crystal; method; DOS(EF) (with SOC) [per eV per atom]
NaCl-type americium phosphide; DFT (r2SCAN); 1.98